trirutile zinc tantalate, +3% uniaxial strain along [001] / HSE06 / computed band gap: 4.4 eV; vs experiment: unstrained ZnTa2O6 (Pbcn): band gap = 4.36 eV
rhombohedral InBNP (R3m), at 5 GPa / HSEsol / computed band gap: 1.0 eV
rhombohedral SrIn₂SnO₆ (strontium indium tin oxide) (R3) / PBEsol / computed band gap: 1.4 eV
monoclinic Nb₄AsP₃ (C2), +1.5% biaxial strain in the (001) plane / HSE06 / computed band gap: 0.0 eV
Hf2Cu2Si2AsP (P4mm) / HISS+SOC / computed band gap: 0.0 eV
tetragonal silver thiogallate / HSE06 / computed band gap: 2.3 eV; vs experiment: band gap = 2.73 eV
scheelite calcium tungstate / LDA / computed band gap: 4.2 eV
rhombohedral GaAlPAs (R3m), -3% uniaxial strain along [0001] / HSE06 / computed band gap: 1.8 eV
TiPtSi (F-43m), -0.5% biaxial strain in the (001) plane / GLLB-SC / computed band gap: 1.4 eV
spinel nickel germanate, +2% biaxial strain in the (001) plane, other dimensions held / r2SCAN / computed band gap: 2.0 eV
tetragonal Cs₂TiBr₅I (I4mm), +0.5% biaxial strain in the (110) plane / HSE06 / computed band gap: 2.3 eV
orthorhombic HfZrCr₂Mo₂ intermetallic (Imm2) / HSE03 / computed band gap: 0.0 eV
tetragonal Ca₂Na₂SeTeF₂ (P4mm) / HISS / computed band gap: 2.7 eV
orthorhombic Pb₄SSe₃ (Pmmm) / HSE06 / computed band gap: 0.7 eV
cubic Ni₂AuAg intermetallic (Fm3̄m), on the lattice of Ni2AuSn / LDA (VWN) / computed band gap: 0.0 eV
rhombohedral hafnium disulfide (R3̄m), +1% uniaxial strain along [0001], other dimensions held / GW (G0W0@r2SCAN) (remark: doubtful: the step to a band edge, which was taken from another method's bands, may not hold here) / computed band gap: 2.2 eV; vs experiment: unstrained HfS2 (phase not stated): band gap = 1.96 eV (single crystal, 298 K, indirect, E perpendicular to c, optical transmission)